Calculated properties

With N12, we obtain for Ga₄SbAsBi₂ [I4̄] a formation energy per atom of -0.07 eV per atom. With vdW-DF3-opt2, we obtain for Al₂InNAs₂ [P3m1] a calculated bandgap energy of 0.00 eV. Calculations on NiCuSn [I4/mmm] (on the lattice of AgCuSn) with LDA (VWN) yield a calculated bandgap energy of 0.00 eV. Calculations on V₂Ti₂GeSi [P4mm] with DFT-r2SCAN yield a cell volume per atom of 14.7 Å³/atom. Calculations on cadmoselite (cadmium(II) selenide) (uniaxially strained by -1% along [11̄00]) with evGW@r²SCAN yield a calculated bandgap energy of 1.62 eV. In experiments on unstrained CdSe (P63mc), the band gap is 1.7 eV (bulk). With EAM (force field), we obtain for AlNiTa₄ [I422] (remark: without LO-TO splitting) a highest phonon wavenumber at q = 0 (without LO–TO splitting) of 360 cm^-1. With DFT-HSE06, we obtain for ZnMgCsBO₃Br₂ [R3] (remark: without LO-TO splitting) a highest phonon wavenumber at q = 0 (without LO–TO splitting) of 1272 cm^-1. With DFT-PBEsol, we obtain for ordered Mg₀.₅Cd₀.₅S [R3m] a softest optical mode frequency at q = 0 (negative if unstable) of 58.01 cm^-1, a κ_l,avg (300 K) of 11.86 W/(m K), a κ_L perpendicular to c at 300 K of 13.43 W/(m K) and a mean κ_lat of the monoisotopic crystal at T = 300 K of 12.28 W/(m K). Calculations on Rh₂CaC₂ [Fddd] with DFT-PBEsol yield an incompressibility of 187 GPa. With rVV10, we obtain for HfNbSn2S4Se4 [P-1] a formation energy per atom of -0.75 eV per atom. Calculations on ZnAuLaSb₂ [P3m1] with DFT-r2SCAN yield a softest optical mode frequency at q = 0 (negative if unstable) of 54.50 cm^-1. Calculations on Al₅InN₄P₂ [R3] with DFT-PBEsol yield a c13 of 57.69 GPa, a c33 of 173.3 GPa, a c44 of 31.09 GPa, a ν_VRH of 0.311, a longitudinal sound speed in the polycrystalline material of 7.210 km s⁻¹ and an isotropic aggregate V_S of 3.774 km s⁻¹. With DFT (LDA), we obtain for Cu₂Rh [C2/m] a N(E) within ~0.2 eV of E_F of 1.222 states/eV per atom. Calculations on Ga₃Au₂Ca [P6/mmm] with HSE12+SOC yield a N(E) within ~0.2 eV of E_F of 0.235 states/eV per atom. Calculations on ordered Mg₀.₇₅Zn₀.₂₅O [C2/m] with TM yield a cell volume per atom of 9.4 Å³/atom. With DFT-r2SCAN, we obtain for Pt2CuZn [P4/mmm] a N(E) within ~0.2 eV of E_F of 0.406 states/eV per atom, an average band velocity magnitude at E_F of 6.470 10⁵ m/s, a polarization-averaged intraband plasma energy of 6.690 eV, a Drude plasma frequency for light polarized in the basal plane of 6.495 eV, an unscreened plasma frequency along c of 7.064 eV and a ρ × λ (directional average) of 9.646 10⁻¹⁶ Ω m². Calculations on Lu₂S₂Te [P3̄m1] with DFT-PBEsol yield a formation energy per atom of -1.77 eV per atom. Calculations on ScGeTe3 [P-31m] with DFT (LDA) yield a softest optical mode frequency at q = 0 (negative if unstable) of 56.70 cm^-1. With r²SCAN+SOC, we obtain for YScPdCu [Amm2] a formation energy per atom of -0.57 eV per atom. Calculations on IrNbSi [F4̄3m] with DFT (LDA) yield a calculated bandgap energy of 0.35 eV. With DFT-r2SCAN, we obtain for ZrTiGe₂Si₂ [F222] a crystal density of 5.823 g/cm^3, a mean NN distance of 2.638 Å, a cell length a of 5.057 Å, a lattice parameter b of 8.659 Å, a unit-cell parameter c of 8.870 Å and an average distance from the Zr site to its 10 nearest neighbors of 2.812 Å. With DFT-r2SCAN, we obtain for Cu₃Co₃La₃Ca₂Li [C2] a mean Ca–neighbor distance (7 nearest neighbors) of 2.997 Å and a mean Li–neighbor distance (7 nearest neighbors) of 2.942 Å. With MACE-MPA-0 (machine-learned potential), we obtain for Ti₂SrC₂ [I4/mmm] (remark: without LO-TO splitting) a highest phonon wavenumber at q = 0 (without LO–TO splitting) of 444 cm^-1. With DFT-PBEsol, we obtain for Ni3In2Se2 [R-3m] (-2.25% biaxial strain in the (11-20) plane) a cell volume per atom of 16.2 Å³/atom.